formula & symmetry & system & method & remark & result \\
\hline
(102)-oriented orthorhombic C2UV surface & Pnma & - & r²SCAN & - & work function 2.9 eV \\
orthorhombic N2SmTa & Pnma & - & r²SCAN & - & density 11.38 g/cm³; energy above competing phases -8 meV/atom; states at Fermi level 0.20 per eV per atom \\
triclinic O32Si7Sr16W & P1 & - & r²SCAN0 & - & computed band gap 4.0 eV \\
monoclinic B2O6Pb3 & C2/m & - & HSE06+D3 & - & energy of formation -1.8 eV/atom \\
CdBeSe2 & Pna21 & - & r²SCAN+rVV10 & - & volume 22 Å³/atom \\
PtSnSb & P2/m & - & r²SCAN & - & net moment 0.0 μB/atom \\
tetragonal VZnZr & I4/mmm & - & r²SCAN+rVV10 & - & shear modulus 42 GPa; Young's modulus 112 GPa \\
Rb2NaAu2 & C2/c & - & r²SCAN & - & bulk modulus 15 GPa \\
rhombohedral HoKTe2 & R-3m & - & HSE & 4f levels left out & computed band gap 1.9 eV \\
chalcopyrite CdGeP2 & I-42d & - & derived from HSE06, and from the study of doping limits (r²SCAN, against HSE06's band edges) & - & span between the two doping limits 1.73 eV \\
orthorhombic dimanganese silicate (Mn2SiO4) & Pnma & - & HSE & - & computed band gap 3.8 eV \\
cubic GdNi7O12 & Im-3 & double counting: following, kelvin: 600 & r²SCAN+DMFT at 600 K, paramagnetic & - & paramagnet's gap by DMFT 0.0 eV; paramagnet's largest lasting local moment along one axis by DMFT 1.07 μB; largest instantaneous local moment along one axis by DMFT 1.37 μB \\
(10-11)-oriented hexagonal AlK6Na3Sb4 surface & P6_3/mmc & - & r²SCAN+rVV10 & may be polar & surface energy 0.4 J/m2 \\
B2 AlPd & Pm-3m & - & r²SCAN & - & mean energy of a set of vacancies 0.77 eV \\
Y2Si2O7 & Fd-3m & - & HSE & - & computed least direct gap 6.82 eV; computed band gap with spin-orbit coupling 6.71 eV \\
tetragonal CdHg2S4Zn & I-42m & - & HSE & - & computed least direct gap 1.37 eV; computed band gap with spin-orbit coupling 1.36 eV \\
(111)-oriented tetragonal HgPb3 surface & P4/mmm & - & r²SCAN & - & surface energy 0.3 J/m2 \\
orthorhombic Ga8Rh3Y3 & Immm & - & r²SCAN & - & volume 18 Å³/atom \\
(0001)-oriented hexagonal Pb3Sc5 surface & P6_3/mcm & - & r²SCAN & - & work function 3.1 eV \\
trigonal SbTe & P-3m1 & - & vdW-DF3-opt2 & - & net moment 0.0 μB/atom \\
orthorhombic Al12FeMn & Amm2 & - & r²SCAN & - & shear modulus 71 GPa; Young's modulus 173 GPa \\
monoclinic GeS3Si & P2_1/c & neutral S-site vacancy, at the S-rich extreme & r²SCAN & - & defect formation energy 2.1 eV \\
triclinic Fe19O48Si12 & P-1 & - & r²SCAN+U & - & shear modulus 65 GPa; Young's modulus 168 GPa \\
trigonal B12OPd28 & P3m1 & treated as non-magnetic & r²SCAN & - & energy of formation -0.2 eV/atom \\